First-principles data

At the DFT-r2SCAN level, an O atom (bonded to 4 In; 3.52 Å from the defect) at an O vacancy holding two H (charge 0; as two H on metals; the missing O was bonded to 3 In; nearest metals In at 1.9 Å, In at 2.1 Å, In at 2.1 Å, In at 3.7 Å and In at 3.7 Å) in amorphous ternary oxide containing indium and gallium in a mole ratio of 3 to 1 (remark: such values missed their lab check; a learned potential made the glass) shows a quadrupole coupling C_Q of ¹⁷O of 1.48 MHz and a field-gradient asymmetry η of 0.35.
According to rev-vdW-DF2, solid Al2(C3H7S)6 (C3H7S has SMILES CC(C)[S-]) (molecular crystal, space group P-1, 1 formula unit per primitive cell, an ordered model of a disordered crystal) has a mean Al-S bond length of 2.282 Å, a shortest intermolecular S-H contact of 2.82 Å, a shortest intermolecular H-H contact of 2.17 Å and a shortest intermolecular C-H contact of 2.90 Å.
At the RPBE//rev-vdW-DF2 level, the reaction CH3N(CH2)CH3* → CH3N(CH)CH3* + H* on Al/Ni-terminated NiAl(110) shows an activation barrier from the adsorbed reactant of 0.85 eV.
At the CCSD(T)//ωB97X-D3(BJ) level, the gas-phase dissociative ionization e⁻ + GeMe(OH) → GeMe + OH⁺ + 2 e⁻ (remark: not checked against measurements) shows a thermochemical threshold energy at 0 K of 17.36 eV.
According to a collision-limit estimate on CCSD(T)//PBE0-D3(BJ), the gas-phase reaction TiCpMe3 → TiCpMe2 + Me (remark: not checked against measurements) has a log10 of an upper bound on the high-pressure rate constant in s⁻¹ (200 °C) of -8.4, a log10 of an upper bound on the high-pressure rate constant in s⁻¹ (300 °C) of -3.8 and a log10 of an upper bound on the high-pressure rate constant in s⁻¹ (400 °C) of -0.7.
At the DFT-PBEsol level, the band of the O-H stretch of hydrogen-bonded OH2 bonded to Al (the 6th highest in wavenumber of 6 such; one mode per cell) on AlN(0001) covered by 3/4 ML OH + 1/4 ML H2O at Al atop sites (supercell cross-section 1.0 nm²) (remark: not checked against measurements; the slab has an unscreened polarization field) shows an infrared intensity (per cell, field normal to the surface) of 2.4 km/mol.
At the r2SCAN+rVV10 with HSE06 band edges level, the Mg interstitial in 2H-WS2 (remark: a further charge may be stable; a lower state may be missing) shows a highest stable charge of 2 e and a lowest stable charge of 0.00 e.
According to r2SCAN+rVV10, Pca2₁ Hf0.5Zr0.5O2 with 6.25% Y on cation sites, compensated by vacancies on 1.56% of O sites ((001) film, 0% biaxial strain, Hf15Zr15Y2O63 SQS cell, homogeneous polarization switching via the tetragonal phase) (remark: not checked against measurements) has a switching barrier of 47.5 meV per formula unit, an energy of the reversed state relative to the start, with the dopants left in place of 16.5 meV per formula unit and a spontaneous polarization (half the charge switched along c) of 48.6 μC/cm².